DFT results

1. Zn2GeSiAs4 (I-4): hybrid DFT (HSE06) calculated least direct gap 1.59 eV
2. Li₂CdSe₂ (lithium cadmium selenide) (P3m1): DFT (r2SCAN) calculated least direct gap 1.70 eV
3. Ge₂Li₂Mg₅Te₈ (P3̄m1): hybrid DFT (HSE06) calculated least direct gap 1.65 eV, calculated band gap with spin-orbit coupling 1.36 eV
4. Li3CoF5 (P3): hybrid DFT (HSE06) calculated least direct gap 4.92 eV, density 3.36 g/cm³
5. C₃Li₂N₆Th (P6₃22): hybrid DFT (HSE06) calculated least direct gap 5.00 eV
6. As₂GeHfTe₆ (Cm), spin-unpolarized: r2SCAN+rVV10 calculated least direct gap 0.40 eV
7. BaSe₅Si₂ (Pnma): hybrid DFT (HSE06) calculated least direct gap 2.18 eV
8. As2O3Te2Cl8 (P-3): r2SCAN+rVV10 calculated least direct gap 2.86 eV
9. LiGaN (lithium gallium nitride) (P3̄m1): hybrid DFT (HSE06) calculated least direct gap 2.85 eV, density 4.74 g/cm³, energy above competing phases 68 meV/atom